First-principles data

DFT (r2SCAN) predicts that Ca₃SiAs₄ (#62) has a formation energy of -0.95 eV/atom.

DFT (r2SCAN) gives Nb₂Ta₃Cu₁₅S₂₀ (#111) a formation energy of -0.72 eV/atom.

DFT (r2SCAN) predicts that Ru₂MnMgC (#123) has a formation energy of -0.05 eV/atom.

DFT (r2SCAN) gives La2CuGa3 (Fmmm) a formation energy of -0.64 eV/atom.

r²SCAN+rVV10 predicts that In₅Se₅Cl (#11) has a formation energy of -0.74 eV/atom.

In experiments on Li3AlF6 (Pna21), the formation enthalpy is -3383.6 kJ/mol (298 K). DFT (r2SCAN) gives Li3AlF6 (Pna21) a formation energy of -3.47 eV/atom.

DFT (r2SCAN) gives KIF2 (R-3m) a formation energy of -1.98 eV/atom.

r²SCAN+rVV10 gives Pb2ScAlSe5 (Cmc21) a formation energy of -1.14 eV/atom.

r²SCAN+U gives ZnCr2(PO4)2 (C2/c) a formation energy of -2.21 eV/atom.

r²SCAN+rVV10 gives PdNa₂Te₂ (#36) a formation energy of -0.78 eV/atom.

DFT (r2SCAN) gives GaCo₅Sc₅ (#63) a formation energy of -0.25 eV/atom.

DFT (r2SCAN) predicts that CsC₄O₂N₂H₃S (#12) has a formation energy of -0.60 eV/atom.

DFT (r2SCAN) gives Sc4Ni3Ir (Pmmm) a formation energy of -0.64 eV/atom.

r²SCAN+rVV10 predicts that HgCuTl₂Br₅ (#36) has a formation energy of -0.68 eV/atom.

DFT (r2SCAN) predicts that CrV₃ (#71) has a formation energy of 0.02 eV/atom.

DFT (r2SCAN) gives ZrHf₂Sc₄ (#71) a formation energy of 0.05 eV/atom.

r²SCAN+rVV10 predicts that LaTeCl (#62) has a formation energy of -2.37 eV/atom.

DFT (r2SCAN) predicts that Pd₂NbTa (#47) has a formation energy of -0.29 eV/atom.

r²SCAN+rVV10 predicts that SrHg2Cl6 (C2/m) has a formation energy of -1.45 eV/atom.

DFT (r2SCAN) gives InAu₁₀Ba (#47) a formation energy of -0.26 eV/atom.

r²SCAN+rVV10 gives CsKPbCl4 (I4mm) a formation energy of -1.88 eV/atom.

r²SCAN+rVV10 predicts that CuAuSn2Se4 (Fmm2) has a formation energy of -0.22 eV/atom.

r²SCAN+rVV10 gives Ir₂BaF₁₂ (#2) a formation energy of -2.24 eV/atom.

DFT (r2SCAN) gives CuRh₂Mg₃Y₃ (#189) a formation energy of -0.51 eV/atom.